Relaxed structures from a DFT study of interstitial Ti at the 90° Shockley partial in Si (Fd-3m)

They can include metastable forms and reference structures, such as a clean host or a free molecule. Learned potentials proposed many of the starting structures, and made any amorphous part.

The defect in the dipole's cell (Si576Ti, net moment 2 μB), relaxed in r2SCAN:
577
Lattice="18.8433 -18.9121 -0.0004 21.0148 18.9121 -0.0003 0 0 15.3992" pbc="T T T"
Si 16.46 -12.988 0.043
Si 23.084 -12.991 0.044
Si 18.674 -12.2 0.038
Si 25.256 -12.156 0.037
Si 11.931 -9.849 0.03
Si 14.17 -9.048 -0.002
Si 9.705 -5.788 0.046
Si 30.722 5.797 0.039
Si 32.953 6.665 0.045
Si 26.255 9.057 0.001
Si 28.495 9.857 0.03
Si 15.171 12.169 0.029
Si 21.753 12.214 0.037
Si 17.344 13.002 0.038
Si 23.969 13 0.046
Si 21.01 -16.151 0.098
Si 16.563 -15.347 0.083
Si 7.475 -6.656 0.05
Si 9.695 -3.372 0.068
Si 31.79 -2.89 0.113
Si 5.069 -2.748 0.106
Si 35.368 2.76 0.092
Si 8.646 2.898 0.129
Si 30.737 3.383 0.056
Si 4.342 3.569 0.1
Si 17.248 15.354 0.089
Si 23.873 15.359 0.089
Si 19.424 16.163 0.093
Si 37.961 -0.391 0.172
Si 2.487 0.404 0.185
Si 35.709 0.406 0.224
Si 4.742 -0.392 0.256
Si 31.371 -0.606 0.482
Si 9.088 0.62 0.532
Si 29.106 -0.629 1.407
Si 11.357 0.63 1.424
Si 15.738 -0.396 1.692
Si 24.697 0.411 1.722
Si 26.435 -3.575 1.818
Si 13.147 -3.474 1.824
Si 19.903 -3.54 1.831
Si 28.654 -2.899 1.807
Si 15.447 -2.742 1.819
Si 22.141 -2.735 1.825
Si 22.429 -0.386 1.768
Si 17.999 0.396 1.756
Si 18.277 2.746 1.814
Si 24.98 2.754 1.827
Si 11.774 2.911 1.784
Si 27.281 3.479 1.824
Si 13.988 3.597 1.803
Si 20.511 3.554 1.824
Si 14.051 5.935 1.843
Si 15.297 -9.837 1.927
Si 21.948 -9.843 1.918
Si 28.52 -9.793 1.868
Si 17.528 -9.053 1.917
Si 24.144 -9.035 1.909
Si 30.738 -6.782 1.866
Si 17.561 -6.69 1.876
Si 24.166 -6.691 1.87
Si 13.084 -5.854 1.878
Si 19.794 -5.899 1.87
Si 26.371 -5.916 1.851
Si 20.625 5.913 1.866
Si 27.345 5.859 1.878
Si 16.256 6.705 1.864
Si 22.858 6.706 1.874
Si 9.685 6.802 1.861
Si 16.28 9.049 1.904
Si 22.895 9.068 1.916
Si 11.904 9.813 1.867
Si 18.476 9.856 1.915
Si 25.128 9.851 1.927
Si 17.7 -16.141 2.016
Si 19.896 -15.348 2.015
Si 13.099 -13.014 1.974
Si 19.789 -12.992 1.969
Si 15.324 -12.207 1.963
Si 21.986 -12.197 1.963
Si 10.816 -9.025 1.956
Si 10.827 -6.621 1.959
Si 32.92 -5.982 1.959
Si 6.318 -5.886 1.98
Si 32.868 -3.652 2.026
Si 6.245 -3.514 2.019
Si 34.996 -2.758 2.022
Si 8.466 -2.648 2.029
Si 31.978 2.663 2.007
Si 5.439 2.769 2.036
Si 34.194 3.527 2.004
Si 7.566 3.662 2.041
Si 7.508 5.994 1.969
Si 29.602 6.629 1.955
Si 29.611 9.033 1.955
Si 18.442 12.21 1.958
Si 25.106 12.221 1.966
Si 20.64 13.005 1.967
Si 20.538 15.36 2.012
Si 22.735 16.153 2.021
Si 1.42 -0.398 2.102
Si 39.031 0.413 2.092
Si 34.654 -0.406 2.168
Si 5.806 0.422 2.208
Si 32.388 0.332 2.331
Si 8.085 -0.311 2.391
Si 12.371 -0.304 3.419
Si 28.154 0.24 3.415
Si 25.79 -0.426 3.604
Si 14.664 0.406 3.592
Si 18.811 -2.752 3.749
Si 25.425 -2.749 3.75
Si 12.024 -2.646 3.74
Si 19.075 -0.4 3.687
Si 21.33 0.414 3.68
Si 14.995 2.749 3.719
Si 28.451 2.683 3.725
Si 21.596 2.765 3.745
Si 17.216 3.541 3.744
Si 23.852 3.556 3.737
Si 10.771 3.76 3.735
Si 18.639 -9.842 3.847
Si 25.227 -9.821 3.839
Si 14.171 -9.047 3.848
Si 20.853 -9.05 3.839
Si 27.422 -9.042 3.795
Si 14.198 -6.666 3.808
Si 20.884 -6.692 3.799
Si 27.427 -6.72 3.781
Si 29.646 -6.043 3.781
Si 16.452 -5.902 3.795
Si 23.098 -5.892 3.792
Si 29.662 -3.737 3.753
Si 16.55 -3.539 3.75
Si 23.203 -3.538 3.752
Si 17.321 5.898 3.784
Si 23.962 5.917 3.795
Si 10.778 6.065 3.774
Si 12.997 6.742 3.772
Si 19.535 6.702 3.795
Si 26.216 6.681 3.794
Si 13.002 9.062 3.792
Si 19.569 9.06 3.835
Si 26.254 9.063 3.847
Si 15.198 9.837 3.834
Si 21.784 9.854 3.847
Si 21.009 -16.151 3.949
Si 16.561 -15.348 3.933
Si 16.46 -12.989 3.894
Si 23.084 -12.99 3.894
Si 18.674 -12.201 3.888
Si 25.256 -12.156 3.887
Si 11.934 -9.847 3.88
Si 7.475 -6.655 3.9
Si 9.706 -5.788 3.896
Si 9.695 -3.371 3.917
Si 35.367 2.759 3.942
Si 30.762 3.385 3.909
Si 30.731 5.798 3.886
Si 32.959 6.668 3.895
Si 28.496 9.858 3.879
Si 15.17 12.17 3.881
Si 21.753 12.213 3.887
Si 17.343 13.003 3.888
Si 23.969 13 3.897
Si 17.248 15.355 3.939
Si 23.872 15.36 3.94
Si 19.424 16.163 3.943
Si 31.79 -2.876 3.954
Si 5.068 -2.748 3.957
Si 37.965 -0.39 4.02
Si 2.484 0.404 4.038
Si 8.646 2.898 3.978
Si 4.341 3.569 3.951
Si 4.74 -0.392 4.108
Si 35.717 0.406 4.072
Si 31.344 -0.587 4.282
Si 9.089 0.62 4.382
Si 11.358 0.629 5.273
Si 29.17 -0.603 5.406
Si 15.74 -0.396 5.541
Ti 27.064 1.1 5.5
Si 22.366 -0.407 5.609
Si 18.001 0.396 5.606
Si 24.598 0.409 5.583
Si 11.774 2.911 5.633
Si 28.52 -9.794 5.716
Si 30.739 -6.786 5.714
Si 17.556 -6.695 5.726
Si 24.168 -6.69 5.722
Si 13.085 -5.854 5.728
Si 19.788 -5.906 5.719
Si 26.374 -5.915 5.705
Si 26.453 -3.575 5.673
Si 13.148 -3.473 5.673
Si 19.889 -3.548 5.68
Si 28.666 -2.878 5.654
Si 22.128 -2.758 5.673
Si 15.448 -2.742 5.669
Si 18.282 2.745 5.665
Si 24.913 2.786 5.677
Si 13.989 3.597 5.652
Si 20.518 3.553 5.679
Si 27.302 3.579 5.677
Si 14.052 5.935 5.692
Si 20.626 5.912 5.717
Si 27.337 5.931 5.734
Si 16.257 6.705 5.714
Si 22.859 6.703 5.728
Si 9.685 6.801 5.711
Si 11.904 9.811 5.716
Si 13.095 -13.02 5.825
Si 19.788 -12.993 5.819
Si 15.321 -12.211 5.813
Si 21.985 -12.197 5.813
Si 15.294 -9.84 5.777
Si 21.948 -9.843 5.769
Si 17.525 -9.057 5.767
Si 10.818 -9.024 5.806
Si 24.144 -9.034 5.76
Si 10.828 -6.619 5.809
Si 32.916 -5.974 5.808
Si 6.318 -5.886 5.831
Si 7.508 5.994 5.818
Si 29.617 6.634 5.804
Si 16.28 9.049 5.754
Si 29.613 9.039 5.806
Si 22.896 9.066 5.767
Si 25.128 9.848 5.779
Si 18.476 9.856 5.765
Si 18.441 12.21 5.808
Si 25.106 12.22 5.816
Si 20.638 13.005 5.818
Si 17.698 -16.142 5.868
Si 19.894 -15.349 5.866
Si 32.862 -3.643 5.869
Si 6.245 -3.514 5.869
Si 34.994 -2.755 5.87
Si 8.466 -2.649 5.878
Si 39.022 0.41 5.948
Si 31.973 2.648 5.862
Si 5.439 2.769 5.886
Si 34.188 3.52 5.857
Si 7.567 3.662 5.891
Si 20.536 15.361 5.863
Si 22.733 16.153 5.872
Si 1.414 -0.399 5.956
Si 34.645 -0.405 6.009
Si 5.807 0.422 6.058
Si 8.086 -0.311 6.241
Si 32.363 0.31 6.156
Si 12.372 -0.304 7.268
Si 14.665 0.406 7.441
Si 19.073 -0.401 7.537
Si 25.681 -0.392 7.53
Si 28.033 0.217 7.485
Si 27.421 -9.049 7.645
Si 20.88 -6.694 7.649
Si 27.424 -6.73 7.631
Si 29.645 -6.06 7.632
Si 16.45 -5.904 7.646
Si 23.094 -5.892 7.642
Si 29.656 -3.758 7.593
Si 16.548 -3.541 7.601
Si 23.195 -3.537 7.607
Si 18.809 -2.753 7.602
Si 25.411 -2.739 7.578
Si 12.024 -2.646 7.59
Si 21.327 0.413 7.553
Si 28.402 2.647 7.604
Si 14.995 2.75 7.568
Si 21.598 2.765 7.605
Si 17.217 3.54 7.594
Si 23.854 3.556 7.629
Si 10.773 3.76 7.584
Si 17.321 5.897 7.634
Si 10.779 6.065 7.623
Si 12.998 6.741 7.622
Si 19.535 6.701 7.646
Si 13.002 9.06 7.642
Si 16.457 -12.99 7.744
Si 23.083 -12.992 7.744
Si 18.672 -12.203 7.738
Si 25.255 -12.158 7.737
Si 11.93 -9.852 7.73
Si 18.637 -9.844 7.697
Si 25.225 -9.825 7.689
Si 14.168 -9.05 7.698
Si 20.851 -9.051 7.689
Si 14.196 -6.669 7.658
Si 9.706 -5.787 7.746
Si 30.733 3.365 7.745
Si 30.72 5.785 7.742
Si 23.961 5.918 7.652
Si 26.213 6.687 7.678
Si 32.95 6.659 7.744
Si 19.569 9.06 7.685
Si 26.253 9.067 7.703
Si 15.197 9.839 7.683
Si 21.784 9.853 7.697
Si 28.496 9.858 7.732
Si 15.167 12.173 7.729
Si 21.753 12.213 7.737
Si 17.341 13.004 7.738
Si 23.969 12.999 7.747
Si 21.008 -16.152 7.799
Si 16.558 -15.35 7.785
Si 7.475 -6.655 7.75
Si 9.696 -3.371 7.767
Si 31.778 -2.882 7.804
Si 5.068 -2.748 7.807
Si 35.362 2.756 7.795
Si 8.647 2.898 7.828
Si 4.341 3.568 7.8
Si 17.243 15.356 7.788
Si 23.872 15.359 7.789
Si 19.42 16.163 7.795
Si 37.947 -0.392 7.877
Si 2.484 0.403 7.888
Si 35.69 0.401 7.929
Si 4.741 -0.392 7.958
Si 31.322 -0.597 8.126
Si 9.091 0.62 8.232
Si 11.36 0.629 9.123
Si 29.112 -0.649 9.27
Si 15.739 -0.396 9.391
Si 24.614 0.425 9.44
Si 26.365 -5.922 9.55
Si 26.422 -3.582 9.514
Si 13.147 -3.474 9.523
Si 19.895 -3.543 9.532
Si 28.647 -2.933 9.503
Si 15.447 -2.742 9.52
Si 22.128 -2.736 9.527
Si 22.375 -0.384 9.484
Si 18 0.396 9.458
Si 18.278 2.745 9.517
Si 24.96 2.759 9.539
Si 11.775 2.911 9.483
Si 27.26 3.48 9.521
Si 13.989 3.597 9.502
Si 20.512 3.552 9.533
Si 14.052 5.935 9.542
Si 15.293 -9.841 9.627
Si 21.946 -9.845 9.619
Si 28.52 -9.796 9.567
Si 17.525 -9.057 9.617
Si 24.141 -9.039 9.609
Si 30.74 -6.792 9.565
Si 17.556 -6.694 9.576
Si 24.161 -6.695 9.571
Si 13.084 -5.855 9.578
Si 19.789 -5.902 9.57
Si 20.625 5.911 9.568
Si 27.336 5.86 9.585
Si 16.257 6.705 9.564
Si 22.857 6.706 9.582
Si 9.686 6.8 9.56
Si 16.28 9.049 9.603
Si 22.895 9.068 9.618
Si 11.905 9.806 9.567
Si 18.476 9.856 9.615
Si 25.127 9.852 9.633
Si 17.697 -16.142 9.718
Si 19.893 -15.349 9.716
Si 13.091 -13.021 9.675
Si 19.787 -12.994 9.669
Si 15.318 -12.212 9.663
Si 21.984 -12.199 9.663
Si 10.814 -9.028 9.656
Si 10.826 -6.622 9.659
Si 32.916 -5.975 9.659
Si 6.319 -5.886 9.681
Si 32.856 -3.641 9.722
Si 6.246 -3.514 9.719
Si 34.989 -2.757 9.723
Si 8.467 -2.649 9.728
Si 31.957 2.649 9.709
Si 5.439 2.769 9.735
Si 34.179 3.519 9.706
Si 7.567 3.661 9.74
Si 7.508 5.993 9.668
Si 29.596 6.624 9.654
Si 29.61 9.03 9.656
Si 18.44 12.21 9.657
Si 25.106 12.222 9.667
Si 20.639 13.004 9.667
Si 20.535 15.36 9.712
Si 22.733 16.152 9.721
Si 1.413 -0.399 9.805
Si 39.02 0.41 9.796
Si 34.617 -0.411 9.874
Si 5.808 0.422 9.906
Si 32.325 0.303 10.019
Si 8.087 -0.311 10.09
Si 12.373 -0.304 11.119
Si 28.003 0.318 11.174
Si 25.717 -0.391 11.32
Si 14.667 0.405 11.293
Si 25.416 -2.737 11.433
Si 12.024 -2.646 11.44
Si 19.064 -0.399 11.397
Si 21.31 0.413 11.409
Si 14.994 2.749 11.42
Si 28.391 2.657 11.439
Si 17.215 3.54 11.446
Si 10.772 3.759 11.434
Si 18.638 -9.843 11.547
Si 25.225 -9.825 11.538
Si 14.168 -9.05 11.548
Si 20.852 -9.049 11.538
Si 27.421 -9.048 11.494
Si 14.196 -6.669 11.508
Si 20.882 -6.691 11.499
Si 27.422 -6.728 11.478
Si 29.645 -6.065 11.481
Si 16.45 -5.903 11.496
Si 23.096 -5.888 11.491
Si 29.654 -3.763 11.453
Si 16.548 -3.54 11.452
Si 23.197 -3.532 11.454
Si 18.808 -2.751 11.453
Si 21.598 2.762 11.455
Si 23.858 3.555 11.464
Si 17.321 5.897 11.484
Si 23.965 5.916 11.501
Si 10.779 6.064 11.473
Si 12.998 6.74 11.472
Si 19.535 6.701 11.497
Si 26.221 6.678 11.512
Si 13.002 9.059 11.494
Si 19.569 9.06 11.535
Si 15.198 9.837 11.532
Si 21.784 9.854 11.548
Si 21.01 -16.152 11.648
Si 16.556 -15.349 11.634
Si 16.457 -12.99 11.593
Si 23.084 -12.992 11.594
Si 18.672 -12.202 11.588
Si 25.256 -12.158 11.587
Si 11.929 -9.851 11.58
Si 7.475 -6.656 11.6
Si 9.706 -5.788 11.595
Si 9.696 -3.372 11.617
Si 35.359 2.757 11.643
Si 30.728 3.374 11.601
Si 4.342 3.568 11.649
Si 30.718 5.791 11.59
Si 32.949 6.661 11.595
Si 26.254 9.058 11.55
Si 28.494 9.856 11.58
Si 15.169 12.171 11.577
Si 21.753 12.213 11.587
Si 17.342 13.003 11.588
Si 23.969 13 11.597
Si 17.244 15.355 11.638
Si 23.872 15.36 11.639
Si 19.421 16.163 11.643
Si 31.777 -2.886 11.663
Si 5.069 -2.748 11.656
Si 37.948 -0.392 11.724
Si 2.486 0.404 11.735
Si 8.647 2.898 11.677
Si 4.742 -0.392 11.806
Si 35.689 0.401 11.776
Si 31.324 -0.605 12.035
Si 9.091 0.62 12.081
Si 29.067 -0.615 12.998
Si 11.359 0.629 12.973
Si 15.737 -0.396 13.246
Si 28.65 -2.898 13.346
Si 22.401 -0.384 13.319
Si 17.996 0.397 13.315
Si 24.659 0.408 13.271
Si 11.773 2.911 13.333
Si 28.52 -9.795 13.417
Si 30.74 -6.79 13.417
Si 17.558 -6.692 13.426
Si 24.164 -6.692 13.42
Si 13.084 -5.855 13.428
Si 19.791 -5.901 13.419
Si 26.369 -5.92 13.399
Si 26.433 -3.581 13.363
Si 13.147 -3.474 13.374
Si 19.898 -3.542 13.381
Si 15.447 -2.742 13.371
Si 22.133 -2.734 13.375
Si 18.28 2.745 13.368
Si 24.968 2.753 13.377
Si 27.27 3.486 13.373
Si 13.987 3.597 13.352
Si 20.516 3.552 13.383
Si 14.051 5.935 13.393
Si 20.627 5.911 13.419
Si 27.337 5.865 13.43
Si 16.256 6.705 13.413
Si 22.86 6.704 13.431
Si 9.685 6.801 13.41
Si 11.904 9.807 13.418
Si 13.094 -13.017 13.524
Si 19.788 -12.993 13.518
Si 15.32 -12.209 13.513
Si 21.985 -12.197 13.512
Si 15.295 -9.839 13.477
Si 21.948 -9.843 13.468
Si 17.526 -9.055 13.467
Si 10.814 -9.026 13.506
Si 24.143 -9.036 13.459
Si 10.827 -6.621 13.508
Si 32.919 -5.982 13.508
Si 6.319 -5.887 13.53
Si 7.508 5.993 13.518
Si 29.597 6.628 13.504
Si 16.28 9.049 13.452
Si 29.61 9.033 13.505
Si 22.896 9.066 13.468
Si 25.129 9.848 13.48
Si 18.476 9.856 13.464
Si 18.441 12.21 13.506
Si 25.106 12.219 13.516
Si 20.639 13.005 13.517
Si 17.699 -16.141 13.565
Si 19.895 -15.348 13.564
Si 32.863 -3.651 13.572
Si 6.246 -3.514 13.568
Si 34.992 -2.758 13.573
Si 8.466 -2.649 13.578
Si 39.025 0.411 13.641
Si 31.962 2.658 13.562
Si 5.44 2.769 13.585
Si 34.184 3.524 13.557
Si 7.567 3.662 13.59
Si 20.537 15.361 13.561
Si 22.734 16.153 13.57
Si 1.416 -0.398 13.652
Si 34.633 -0.41 13.726
Si 5.809 0.422 13.756
Si 8.087 -0.311 13.94
Si 32.353 0.32 13.889
Si 12.369 -0.304 14.969
Si 28.047 0.322 14.987
Si 14.661 0.406 15.143
Si 19.081 -0.399 15.244
Si 25.753 -0.392 15.164
Si 27.422 -9.045 15.344
Si 20.885 -6.689 15.348
Si 27.425 -6.724 15.329
Si 29.644 -6.048 15.329
Si 16.452 -5.902 15.346
Si 23.099 -5.885 15.34
Si 29.655 -3.742 15.297
Si 16.551 -3.539 15.302
Si 23.204 -3.528 15.301
Si 18.812 -2.751 15.302
Si 25.426 -2.735 15.282
Si 12.023 -2.646 15.29
Si 21.338 0.409 15.252
Si 14.992 2.749 15.269
Si 28.404 2.661 15.287
Si 21.607 2.761 15.303
Si 17.212 3.541 15.293
Si 23.87 3.549 15.308
Si 10.771 3.76 15.284
Si 17.32 5.898 15.334
Si 23.97 5.912 15.349
Si 10.778 6.065 15.324
Si 12.997 6.74 15.322
Si 19.534 6.703 15.345
Si 13.002 9.06 15.344
Si 18.64 -9.841 15.396
Si 25.226 -9.823 15.388
Si 20.854 -9.047 15.388
Si 14.198 -6.667 15.358
Si 26.225 6.676 15.361
Si 19.569 9.061 15.384
Si 15.199 9.835 15.382
Si 21.784 9.855 15.396
